Computed values

Mo2SSe2Te [P3m1], (0001) biaxial strain, ε∥ = +1.5%, ε⊥ = 0 by PBE+D3(BJ) => orientationally averaged effective hole mass (harmonic average) 0.904 mₑ, strain energy 5.703 meV atom⁻¹, mean in-plane stress σ∥ (positive = tensile) 3.120 GPa
copper(II) fluoride, freestanding sheet, -1.2% in-plane biaxial strain by DFT-r2SCAN => orientationally averaged effective hole mass (harmonic average) 3.026 mₑ, maximum site-projected spin moment 0.756 μB, strain energy 2.422 meV atom⁻¹, average in-plane stress σ2D (+ tensile, − compressive) -0.698 N/m
alpha-cristobalite-like carbon dioxide by DFT-PBEsol => orientationally averaged effective hole mass (harmonic average) 1.401 mₑ
Hf3Si3N8 [P31c], using the Ge3Si3N8 cell parameters by DFT-PBEsol => orientationally averaged effective hole mass (harmonic average) 1.825 mₑ
Sc2AlN3 [I-4m2] by DFT-PBEsol => orientationally averaged effective hole mass (harmonic average) 4.279 mₑ
GaAl2N3 [P3m1] by DFT-PBE => orientationally averaged effective hole mass (harmonic average) 0.719 mₑ
PtZrGe [F-43m] by DFT-PBEsol => orientationally averaged effective hole mass (harmonic average) 0.393 mₑ, Voigt–Reuss–Hill shear modulus 65.08 GPa, Young's modulus (Voigt–Reuss–Hill average) 171.9 GPa, elastic tensor component C11 224.8 GPa, elastic tensor component C12 127.2 GPa
Zn7MgO8 [P3m1], biaxial ε∥ = -2%, (0001) plane by DFT-PBEsol => orientationally averaged effective hole mass (harmonic average) 0.572 mₑ, strain energy 6.761 meV atom⁻¹, mean in-plane stress σ∥ (positive = tensile) -4.433 GPa
Bi2Sb2S3Se3 [R3m], under an applied pressure of 1 GPa by optB88-vdW (remark: doubtful: the gap is so narrow that the bands may be inverted) => orientationally averaged effective hole mass (harmonic average) 0.218 mₑ
InSc2Y2N5 [R3m] by LAK => orientationally averaged effective hole mass (harmonic average) 0.461 mₑ
Cs2Mg2SbBi [P4mm] by DFT-PBE => orientationally averaged effective hole mass (harmonic average) 0.456 mₑ, Voigt–Reuss–Hill shear modulus 10.56 GPa, Young's modulus (Voigt–Reuss–Hill average) 25.58 GPa, elastic tensor component C11 40.50 GPa, elastic tensor component C12 5.67 GPa
Zn3CdSe4 [R3m] by DFT-PBEsol => orientationally averaged effective hole mass (harmonic average) 0.261 mₑ
Ca4RbAsO3 [P-6m2] by DFT-PBE => orientationally averaged effective hole mass (harmonic average) 2.092 mₑ
InAlGa2O6 [R3] by DFT-r2SCAN (remark: doubtful) => orientationally averaged effective hole mass (harmonic average) 1.544 mₑ
Mo2SeS3, freestanding sheet by GLLB-SC => orientationally averaged effective hole mass (harmonic average) 0.585 mₑ
lead(II) fluoride [P212121] by DFT-PBEsol (remark: doubtful) => orientationally averaged effective hole mass (harmonic average) 2.996 mₑ
β-lithium arsenate, under uniaxial strain of +2.4% in the [001] direction by optB88-vdW => orientationally averaged effective hole mass (harmonic average) 2.986 mₑ
Sn2SSe3 [P-3m1], -1% biaxial strain in the (0001) plane by PBE+D3(BJ) => orientationally averaged effective hole mass (harmonic average) 0.547 mₑ, strain energy 1.945 meV atom⁻¹, mean in-plane stress σ∥ (positive = tensile) -1.262 GPa
PbCdTe2 [R3m] by DFT-PBEsol => orientationally averaged effective hole mass (harmonic average) 0.446 mₑ
WMo3Se4Te4 [Imm2], +2.25% biaxial strain in the (010) plane by rVV10 => orientationally averaged effective hole mass (harmonic average) 1.127 mₑ, mean in-plane stress σ∥ (positive = tensile) 3.327 GPa
PbSiS4 [I-4], under an applied pressure of 3 GPa by DFT-PBEsol => orientationally averaged effective hole mass (harmonic average) 0.601 mₑ
Zr2CaPbO6 [R3m] by DFT-PBEsol => orientationally averaged effective hole mass (harmonic average) 1.605 mₑ
Sn2SSe, freestanding sheet, using the Ge2SSe cell parameters by DFT-PBE => orientationally averaged effective hole mass (harmonic average) 0.180 mₑ
ZrSi2O6 [C222], under uniaxial strain of +1% in the [100] direction by DFT-PBE (remark: doubtful) => orientationally averaged effective hole mass (harmonic average) 2.422 mₑ
aluminum selenide [P-3m1], under uniaxial strain of +2.4% in the [1-100] direction by PBE+D3(BJ) (remark: doubtful: the gap is so narrow that the bands may be inverted) => orientationally averaged effective hole mass (harmonic average) 0.374 mₑ
Ag7LiO4 [R-3m] by mBJ => orientationally averaged effective hole mass (harmonic average) 0.734 mₑ
SnGe3O8 [Cmmm], under uniaxial strain of +1.2% in the [010] direction by DFT-PBEsol => orientationally averaged effective hole mass (harmonic average) 1.372 mₑ, strain energy 1.671 meV atom⁻¹, uniaxial stress σ (positive in tension) 4.682 GPa
Sn3GeSe4 [Pm], biaxial ε∥ = +1%, (001) plane by r2SCAN+rVV10 => orientationally averaged effective hole mass (harmonic average) 0.330 mₑ, strain energy 1.165 meV atom⁻¹, mean in-plane stress σ∥ (positive = tensile) 0.762 GPa
rutile titanium dioxide [P42/mnm], +1.5% [100]/[001] shear strain by GFN1-xTB (tight binding) => orientationally averaged effective hole mass (harmonic average) 0.855 mₑ, strain energy 0.669 meV atom⁻¹, shear stress τ 1.535 GPa; vs measured: unstrained TiO2 (anatase, I41/amd): hole mass 0.8 m_e (298 K)
SnSi3Ge4 [P-4m2], under uniaxial strain of -0.8% in the [001] direction by DFT-r2SCAN => orientationally averaged effective hole mass (harmonic average) 0.129 mₑ, strain energy 0.476 meV atom⁻¹, uniaxial stress σ (positive in tension) -0.830 GPa
Al3GaIn2N6 [Cm], biaxial ε∥ = -0.75%, (001) plane by PBE+D3 (remark: doubtful) => orientationally averaged effective hole mass (harmonic average) 0.600 mₑ
AlGaN2 [P3m1], biaxial ε∥ = -2%, (0001) plane by DFT-PBEsol => orientationally averaged effective hole mass (harmonic average) 0.587 mₑ, strain energy 12.90 meV atom⁻¹, mean in-plane stress σ∥ (positive = tensile) -9.606 GPa